[r²SCAN+rVV10] antipolar orthorhombic (Pbca) Hf0.5Zr0.5O2 doped with 12.5 cat.% Tb, charge-compensated by oxygen vacancies on 3.12% of the O sites, cell and ions relaxed to zero stress, single Hf14Zr14Tb4O62 SQS cell: Bader charge of Tb (average) = 2.20 e, Bader charge of Hf (average) = 2.72 e, Bader charge of Zr (average) = 2.68 e, Bader charge of O (average) = -1.36 e
[DFT-LDA] polar orthorhombic (Pca21) ZrO2 with Ba on 3.12% of the cation sites and Ta on 6.25% of the cation sites, stress-free, one quasi-random Zr29Ta2BaO64 cell, uniform polarization reversal with the polar and spacer layers swapping roles (remark: not checked against measurements): polarization switching barrier = 38.1 meV per formula unit, reaction energy of polarization switching, E_final − E_initial, without dopant rearrangement = 0.7 meV per formula unit, Ps = ΔP/2 along the c axis = 56.4 μC cm⁻²
[r²SCAN] amorphous In-Zn mixed oxide with a molar In-to-Zn ratio of 2:1, H on metal at interstitial H (charge -1) (remark: such values missed their lab check, which had only other elements; a learned potential made the glass; some sites may ionize in a larger cell; some sites aren't minima in HSE06; some sites include a lasting rearrangement of the glass; most sites probably have a lower form): mean magnitude of the ²H quadrupolar coupling constant C_Q over 33 sites = 0.053 MHz, smallest ²H NMR quadrupolar coupling magnitude C_Q in a set of 33 sites = 0.019 MHz, ²H nuclear quadrupole coupling constant C_Q (absolute value, maximum over 33 sites) = 0.084 MHz, ²H NQCC (C_Q) magnitude scatter (1σ, N = 33 sites) = 0.016 MHz, site-averaged ²H quadrupolar coupling magnitude abs(C_Q) over 13 sites bonded to 2 In = 0.055 MHz, mean absolute value of C_Q(H-2) over the 9 sites bonded to 1 In plus 1 Zn = 0.057 MHz
[PBEsol + harmonic transition-state theory] an extra O atom in amorphous VN, begun with parallel moments, mean over cells, no tunneling (remark: not checked against measurements; a most stable site has a host atom moved to another place, and a lower one may have been missed; the magnetic state may change with the impurity at a site; the glass itself settled at a site, which makes this unsure; mostly host atoms move at a saddle, so the prefactor is poor; leaves out a cell with no converged saddle; for H in metallic glasses such barriers are mostly above the measured ones; a learned potential made the glass; may be off by several orders of magnitude): common logarithm of the diffusion coefficient D (m² s⁻¹) at 25 °C = -53.5, common logarithm of the diffusion coefficient D (m² s⁻¹) at 100 °C = -44.0, common logarithm of the diffusion coefficient D (m² s⁻¹) at 400 °C = -27.3
[HSE06 ΔSCF on r²SCAN+rVV10 geometries] OH-terminated amorphous HfO2 (6.7 OH nm⁻²), surface O atom (bonded to H and Hf, and to Ta of the adsorbate; donating an H bond to O; 1.5 Å below the adsorbate-free surface's top heavy atom) beside intact adsorbed TaF5, 0.84 nm⁻² coverage (remark: its lab check passed, but had no case like this; one small patch, and a learned potential made the glass): O 1s core ionization energy (relative to the vacuum level of the surface with no adsorbate, calibrated using one experimental peak) = 536.29 eV, XPS chemical shift of O 1s from the substrate component = 1.94 eV
[rev-vdW-DF2] the reaction iPr-amd* → CH3CH(CH3)NC(CH3)N* + CH3CHCH3* on Al/Cu-terminated θ-CuAl2(101), iPr-amd: N,N'-diisopropylacetamidinate (remark: not checked against measurements): energy change of the surface reaction, each species adsorbed on its own = -0.43 eV
[RPBE] Pd2Si in P-62m, no. 189, Fe2P prototype, [2-1-10] tensile loading, all other stresses zero: true stress at 1% tensile strain = 0.84 GPa, true stress at 2.5% tensile strain = 1.87 GPa, true stress at 5% tensile strain = 3.19 GPa, true stress at 7.5% tensile strain = 4.19 GPa, true stress at 10% tensile strain = 5.01 GPa, true stress at 12.5% tensile strain = 5.79 GPa
[HISS] O on C's site near the interface of SiO2 on the polar faces of 4H-SiC, 0.5 Å into the 4H-SiC from interface 1, the Si face, (0001), of 4H-SiC against SiO2, at a site bonded to 4 Si, Fermi level at the VBM of 4H-SiC, against O2 molecules and graphite (remark: one site in one model; not checked against measurements): formation energy (q = +2) = -4.72 eV, formation energy (q = 0) = -0.55 eV
[HSE06 on r²SCAN geometries] amorphous In-Zn mixed oxide with a molar In-to-Zn ratio of 1:1, Zn atom (bonded to 4 O; 3.99 Å from the defect) at an O vacancy (charge +2; the missing O was bonded to 4 In; nearest metals In at 2.6 Å, In at 2.7 Å, In at 2.7 Å, In at 2.8 Å and Zn at 3.4 Å) (remark: such values missed their lab check; a learned potential made the glass; includes a lasting rearrangement of the glass; the sign means little, as η is near 1): C_Q(⁶⁷Zn) = 19.7 MHz
[r²SCAN+rVV10] polar Pca2₁ HfO2 containing La on 6.25% of cation sites together with compensating O-site vacancies on 1.56% of O sites, (001) film with εxx = εyy = -3% in the film plane, one Hf30La2O63 SQS supercell, all polar units switched together via the tetragonal phase (remark: this method missed its lab check; the tetragonal structure is distorted; real films switch at far lower fields): intrinsic coercive field for forward switching, from the steepest slope of the energy path = 22.8 MV/cm, homogeneous-switching coercive field from the path's steepest slope, backward = 14.0 MV/cm
[ωB97M-V//ωB97X-D3(BJ)] oxidative addition reaction W(CO)5 + PH3 → WH(PH2)(CO)5 in the gas phase (remark: this method missed its lab check on transition metals' reaction enthalpies; a species has a lower, rearranged form): enthalpy change from reactants to products at 298 K = -60.5 kJ/mol, ΔG_rxn (100 °C, 1 bar) = -10.2 kJ/mol, ΔG_rxn (200 °C, 1 bar) = 3.4 kJ/mol, ΔG_rxn (300 °C, 1 bar) = 16.6 kJ/mol, ΔG_rxn (400 °C, 1 bar) = 29.7 kJ/mol
[harmonic transition-state theory on optB88-vdW//rev-vdW-DF2] reaction Co(iPr-amd)2* → Co(iPr-amd)* + iPr-amd* on Si-terminated CoSi2(111) precovered with 6.1 H per nm², 1.49 nm² cell, iPr-amd: N,N'-diisopropylacetamidinate (remark: the same calculation in rev-vdW-DF2 missed its lab check on clean surfaces' barriers; the barrier may be far too high, as the path may not begin at the reactant's lowest pose; a lower path may have been missed; any barrier to entering the layer is left out; may be too fast, as any rise to the separated fragments isn't counted): log10 of the reactive sticking probability at 300 °C, assuming no blocking by the layer = 0.0